{"compound": "Ni4TiHf2Ge4", "space_group": "Immm", "method": "HISS", "electronic DOS in a window of about ±0.4 eV centered on the Fermi energy [states/eV per atom]": 0.237}